Computed values

gaseous Hf(OMe)3(OSiMe3)⁻, doublet, anion of: trimethoxo(trimethylsiloxo)hafnium; ωB97X-D3(BJ) (remark: the ion is at best metastable); Hirshfeld charge of the hafnium atom: 0.52 e; lowest charge on any coordinated methoxy group from Hirshfeld population analysis: -0.35 e; highest net Hirshfeld charge of any OCH3 ligand: -0.33 e; Hirshfeld charge of the trimethylsilanolate ligand: -0.49 e; Hirshfeld spin population ρ_spin(Hf): 0.84; minimum Hirshfeld α − β electron population of a single OMe ligand: 0.03